* BaMgSi in P4/nmm, (100) surface, 4.6 Å film: DFT-r2SCAN mean nearest-neighbour (NN) spacing 2.842 angstrom, film thickness measured between the outermost atomic centers 3.491 angstrom, separation of the closest pair of atoms 2.665 angstrom
* CsCl-type MoTa, (110) surface plane, 4.5 Å slab: DFT-PBEsol mean nearest-neighbour (NN) spacing 2.642 angstrom, film thickness measured between the outermost atomic centers 2.103 angstrom, separation of the closest pair of atoms 2.642 angstrom
* HfSrCO in R3m, (11-20) surface plane, 6.9 Å slab: DFT-PBE mean nearest-neighbour (NN) spacing 2.198 angstrom, film thickness measured between the outermost atomic centers 5.813 angstrom, separation of the closest pair of atoms 2.070 angstrom
* ordered Hf0.5Zr0.5 in P-6m2, (11-20) surface plane, 9.7 Å slab: DFT-PBE mean nearest-neighbour (NN) spacing 3.044 angstrom, film thickness measured between the outermost atomic centers 7.790 angstrom, separation of the closest pair of atoms 3.010 angstrom
* AgIn in P-6m2, (11-20) surface, 4.8 Å film: DFT-PBEsol mean nearest-neighbour (NN) spacing 2.792 angstrom, film thickness measured between the outermost atomic centers 3.499 angstrom, separation of the closest pair of atoms 2.732 angstrom
* As4S3Se3 in Cm, sheet, 1 layer: PBE+D3(BJ) mean nearest-neighbour (NN) spacing 2.436 angstrom, thickness between the outermost atoms 5.693 angstrom, lattice parameter a 3.656 angstrom, lattice parameter b 9.168 angstrom
* CsAsF6 in R-3, (11-20) surface plane, 7.4 Å slab: DFT-r2SCAN mean nearest-neighbour (NN) spacing 1.913 angstrom, film thickness measured between the outermost atomic centers 6.610 angstrom, separation of the closest pair of atoms 1.735 angstrom
* TaCu in R-3m, (10-10) surface, 5.7 Å film: DFT-PBE mean nearest-neighbour (NN) spacing 2.677 angstrom, film thickness measured between the outermost atomic centers 4.534 angstrom, separation of the closest pair of atoms 2.584 angstrom
* LaSi2TaO8 in I-4m2, (100) surface plane, 6.9 Å slab: DFT-PBEsol mean nearest-neighbour (NN) spacing 1.740 angstrom, film thickness measured between the outermost atomic centers 6.048 angstrom, separation of the closest pair of atoms 1.589 angstrom
* FeSi-type RuSi in P2_13, (001) surface plane, 7.0 Å slab: DFT-PBEsol mean nearest-neighbour (NN) spacing 2.413 angstrom, film thickness measured between the outermost atomic centers 5.424 angstrom, separation of the closest pair of atoms 2.404 angstrom
* fcc In, (001) surface plane, 21.1 Å slab: DFT-PBEsol mean nearest-neighbour (NN) spacing 3.269 angstrom, film thickness measured between the outermost atomic centers 18.54 angstrom, separation of the closest pair of atoms 3.253 angstrom
* face-centered cubic Co, (111) surface plane, 12.2 Å slab: DFT-PBE mean nearest-neighbour (NN) spacing 2.450 angstrom, film thickness measured between the outermost atomic centers 10.10 angstrom, separation of the closest pair of atoms 2.439 angstrom
* Ni2V, (010)-oriented slab, t ≈ 7 Å, outermost V atoms replaced with Cr: DFT-PBE mean nearest-neighbour (NN) spacing 2.464 angstrom, thickness between the outermost atoms 5.252 angstrom, separation between a replacement atom and the closest atom in the rest of the thin film 2.457 angstrom
* VTi5C6 in C2/m, (010) surface plane, 4.5 Å slab: DFT-PBEsol mean nearest-neighbour (NN) spacing 2.078 angstrom, film thickness measured between the outermost atomic centers 2.984 angstrom, separation of the closest pair of atoms 2.057 angstrom
* MnP-type NiGe, (100) surface plane, 5.4 Å slab: DFT-PBE mean nearest-neighbour (NN) spacing 2.356 angstrom, film thickness measured between the outermost atomic centers 4.830 angstrom, separation of the closest pair of atoms 2.322 angstrom
* CuSnO2 in P4mm, atomically thin sheet, 2-layer stack: rVV10 mean nearest-neighbour (NN) spacing 2.040 angstrom, thickness between the outermost atoms 6.000 angstrom, mean layer spacing 4.419 angstrom
* zinc-blende GaN in F-43m, (110) surface plane, 8.0 Å slab: DFT-PBE mean nearest-neighbour (NN) spacing 1.922 angstrom, film thickness measured between the outermost atomic centers 6.502 angstrom, separation of the closest pair of atoms 1.861 angstrom
* MnW3 in R-3m, (0001) surface plane, 3.6 Å slab: DFT (LDA) mean nearest-neighbour (NN) spacing 2.335 angstrom, film thickness measured between the outermost atomic centers 2.116 angstrom, separation of the closest pair of atoms 2.116 angstrom
* FeB-type LaSi in Pnma, (010) surface plane, 8.0 Å slab: DFT-PBE mean nearest-neighbour (NN) spacing 2.765 angstrom, film thickness measured between the outermost atomic centers 6.189 angstrom, separation of the closest pair of atoms 2.387 angstrom
* lautite (CuAsS), (100) surface plane, 11.3 Å slab: DFT-PBEsol mean nearest-neighbour (NN) spacing 2.244 angstrom, film thickness measured between the outermost atomic centers 9.596 angstrom, separation of the closest pair of atoms 2.204 angstrom
* NiPtFe2 in Pmmm, (110) surface plane, 4.2 Å slab: DFT-PBEsol mean nearest-neighbour (NN) spacing 2.434 angstrom, film thickness measured between the outermost atomic centers 2.154 angstrom, separation of the closest pair of atoms 2.393 angstrom
* IrTiO4 in Cmmm, (010) surface plane, 12.9 Å slab: DFT-PBEsol mean nearest-neighbour (NN) spacing 1.938 angstrom, film thickness measured between the outermost atomic centers 12.25 angstrom, separation of the closest pair of atoms 1.810 angstrom
* Cd3MgS2Se2 in Cm, (010) surface plane, 4.2 Å slab: DFT-PBEsol mean nearest-neighbour (NN) spacing 2.453 angstrom, film thickness measured between the outermost atomic centers 2.721 angstrom, separation of the closest pair of atoms 2.386 angstrom
* HfGeO4 in Cmmm, (100) surface, 6.5 Å film: DFT-PBEsol mean nearest-neighbour (NN) spacing 1.881 angstrom, film thickness measured between the outermost atomic centers 6.247 angstrom, separation of the closest pair of atoms 1.761 angstrom
* Ga3AlN4 in P3m1, (11-20) surface, 4.8 Å film: DFT-PBE mean nearest-neighbour (NN) spacing 1.871 angstrom, film thickness measured between the outermost atomic centers 3.298 angstrom, separation of the closest pair of atoms 1.802 angstrom
* fluorite-type CoSi2 in Fm-3m, (111) surface plane, 6.2 Å slab: DFT-PBE mean nearest-neighbour (NN) spacing 2.304 angstrom, film thickness measured between the outermost atomic centers 4.478 angstrom, separation of the closest pair of atoms 2.295 angstrom
* CuLiS2 in Pnnm, (100) surface plane, 8.8 Å slab: DFT-PBEsol mean nearest-neighbour (NN) spacing 2.286 angstrom, film thickness measured between the outermost atomic centers 8.042 angstrom, separation of the closest pair of atoms 2.209 angstrom
* HfVGe in I4/mmm, (001) surface, 14.4 Å film: DFT-PBE mean nearest-neighbour (NN) spacing 2.651 angstrom, film thickness measured between the outermost atomic centers 11.69 angstrom, separation of the closest pair of atoms 2.628 angstrom
* MnCrAs2, (010)-oriented slab, thickness: approx. 12 Å, indexing: ordered cell, substitution: Mo for outermost Cr: DFT-PBEsol mean nearest-neighbour (NN) spacing 2.367 angstrom, thickness between the outermost atoms 11.35 angstrom, separation between a replacement atom and the closest atom in the rest of the thin film 2.362 angstrom
* WZ AlAs, (10-10) surface plane, 14.0 Å slab: DFT-PBE mean nearest-neighbour (NN) spacing 2.451 angstrom, film thickness measured between the outermost atomic centers 12.19 angstrom, separation of the closest pair of atoms 2.375 angstrom
* AlBP2 in Cm, (010) surface plane, 8.3 Å slab: DFT-PBEsol mean nearest-neighbour (NN) spacing 2.010 angstrom, film thickness measured between the outermost atomic centers 7.602 angstrom, separation of the closest pair of atoms 1.811 angstrom
* AuTlP2 in R3m, (11-20) surface plane, 6.1 Å slab: DFT-PBEsol mean nearest-neighbour (NN) spacing 2.346 angstrom, film thickness measured between the outermost atomic centers 4.983 angstrom, separation of the closest pair of atoms 2.149 angstrom